First-principles data

The neutral point defect V_Ge (site 7 of 7) in Sn7Ge7Si2 [P3m1] (48-atom cell) was studied in r2SCAN meta-GGA, where its mean outward displacement of first-shell atoms from the defect site equals -0.449 Å and its maximum host-atom displacement equals 0.622 Å.
Within DFT (PBEsol), Cu2NiLa [P-1] is found to have a V/N of 17 Å^3/atom.
Within MACE-MPA-0+D3(BJ) (machine-learned potential), the point defect Au_Sb (3-fold site) in Sb2AsS2 [C2/m] (1 in 12) is found to have an energy of substitution of 1.0 eV.
A neutral H interstitial in ThIrSi3 [I4mm] (under -2% of biaxial strain in the (001) plane (on the ordered crystal's own axes), 25-atom cell, from the pure elements) was studied in MACE-MPA-0 (machine-learned potential), where its E_form equals 0.7 eV.
The (11-20) surface plane of GaInPdBa [R3m] (8.9 Å film) was studied in r2SCAN meta-GGA, where its WF equals 3.2 eV.
The point defect Cl_C (next to 4 Nb and 1 Ta) in NbTaC2 [P-3m1] (1 in 16) was studied in SevenNet-l3i5 (machine-learned potential), where its energy of substitution equals 1.2 eV.
Ni [Fm-3m] was studied in r2SCAN meta-GGA, where its incompressibility equals 218 GPa. Experiment gives it a bulk modulus of 177 GPa (298 K).
Al2Ru8TaZr5 [P2/m] was studied in DFT (PBEsol), where its density of states within about 0.4 eV of the Fermi energy equals 0.274 states/eV per atom and its highest zone-center phonon frequency of the computed cell equals 321.2 cm-1.